| formula | space group | case | experiment | method | remark | surface energy [J/m²] |
|---|---|---|---|---|---|---|
| NaCdSb | Pnma, no. 62 | (010) facet, d$_{slab}$ = 7.1 Å | - | PBEsol | - | 0.44 |
| ZnSnCTe | R3m | (11-20) surface, 3.8 Å film | - | PBEsol | - | 0.50 |
| Sr$_{2}$NF | R$\bar{3}$m, no. 166 | (11$\bar{2}$0) facet, d$_{slab}$ = 3.8 Å | - | PBE | - | 0.67 |
| wurtzite AlN | P6$_{3}$mc, no. 186 | (10$\bar{1}$0) facet, d$_{slab}$ = 5.4 Å | - | PBE | - | 1.96 |
| CuGaSSe | P3m1 | (11-20) surface, 7.7 Å film | - | r2SCAN+rVV10 | doubtful: it includes the strain energy of another functional's geometry | 0.32 |
| Ga$_{4}$AlAs$_{5}$ | R3m, no. 160 | (11$\bar{2}$0) facet, d$_{slab}$ = 8.1 Å | - | r2SCAN | doubtful: it includes the strain energy of another functional's geometry | 0.73 |
| TiAl$_{2}$ | Cmmm, no. 65 | (100) facet, d$_{slab}$ = 3.9 Å | - | MACE-MPA-0 (machine-learned potential) | - | 1.71 |
| Ni2AsI | P-6m2 | (11-20) surface, 7.5 Å film | - | PBE | - | 0.22 |
| B20 CoSi | P2$_{1}$3, no. 198 | (001) facet, d$_{slab}$ = 6.6 Å | - | PBE | - | 1.89 |
| CoAl$_{2}$ | I4/mmm, no. 139 | (001) facet, d$_{slab}$ = 8.3 Å | - | r2SCAN | - | 1.83 |
| fluorite CdF2 | Fm-3m | (111) surface, 12.7 Å film | - | revPBE+D3(BJ) | doubtful: it includes the strain energy of another functional's geometry | 0.52 |
| face-centered cubic Pd | - | (111) facet, d$_{slab}$ = 13.7 Å | Pd (fcc, Fm-3m): mean surface energy = 2.1 J/m² | MS2 | doubtful: it includes the strain energy of another functional's geometry | 1.72 |
| Mn2SeTe | R3m | (11-20) surface, 8.5 Å film | - | PET-OMat-S (machine-learned potential) | not the ground state | 0.29 |
| rock-salt ScSe | Fm-3m | (001) surface, 8.1 Å film | - | PBEsol | - | 0.48 |
| GaAlO3 | R-3 | (11-20) surface, 4.9 Å film | - | PW91 | doubtful: it includes the strain energy of another functional's geometry | 1.71 |
| Zn$_{5}$S$_{3}$Se$_{2}$ | R3m, no. 160 | (11$\bar{2}$0) facet, d$_{slab}$ = 3.9 Å | - | PET-OMat-S (machine-learned potential) | - | 0.25 |
| YNi$_{2}$Si$_{2}$ | I4/mmm, no. 139 | (100) facet, d$_{slab}$ = 3.9 Å | - | PBE | doubtful: it includes the strain energy of another functional's geometry | 1.79 |
| L10 AuAg | P4/mmm, no. 123 | (110) facet, d$_{slab}$ = 6.2 Å | - | PBE | - | 0.87 |
| HgZnSeTe | P3m1, no. 156 | (11$\bar{2}$0) facet, d$_{slab}$ = 8.5 Å | - | PET-OMAD-S (machine-learned potential) | - | 0.08 |
| Au2CdHfSn2 | R3m | (11-20) surface, 9.2 Å film | - | PET-OMAD-S (machine-learned potential) | - | 1.07 |
| IrNiSi2 | Pmn21 | (010) surface, 10.5 Å film | - | optB88-vdW | doubtful: it includes the strain energy of another functional's geometry | 2.56 |
| NiSi | Pmmn, no. 59 | (010) facet, d$_{slab}$ = 8.2 Å | - | PBE | - | 1.59 |
| perovskite CaMnO$_{3}$ | Pnma, no. 62 | (100) facet, d$_{slab}$ = 10.7 Å | - | LDA | not the ground state; doubtful: it includes the strain energy of another functional's geometry | 1.39 |
| rock-salt AgCl | - | (001) facet, d$_{slab}$ = 10.9 Å | - | MACE-MPA-0+D3(BJ) (machine-learned potential) | - | 0.36 |
| HgCdSe$_{2}$ | P3m1, no. 156 | (11$\bar{2}$0) facet, d$_{slab}$ = 4.4 Å | - | SevenNet-0+D3(BJ) (machine-learned potential) | - | 0.30 |
| In$_{3}$PAsSb | Cm, no. 8 | (010) facet, d$_{slab}$ = 4.4 Å | - | optB86b-vdW | doubtful: it includes the strain energy of another functional's geometry | 0.51 |
| RbKBrI | P4/mmm | (110) surface, 10.6 Å film | - | PBE | - | 0.09 |
| RuFeCoSi | F$\bar{4}$3m, no. 216 | (110) facet, d$_{slab}$ = 8.0 Å | - | MACE-MPA-0 (machine-learned potential) | - | 2.07 |
| alpha-WP$_{2}$ | - | (100) facet, d$_{slab}$ = 3.7 Å | - | PBE | - | 1.48 |
| NaCl-type MgTe | - | (110) facet, d$_{slab}$ = 12.5 Å | - | PBEsol+D3(BJ) | doubtful: it includes the strain energy of another functional's geometry | 0.86 |
| ω-Zr | - | (0001) facet, d$_{slab}$ = 11.4 Å | Zr (α (hcp), P63/mmc): mean surface energy = 1.9 J/m² | EAM (force field) | - | 1.68 |
| Na3AsS4 | P-421c | (001) surface, 10.8 Å film | - | PBE | - | 0.25 |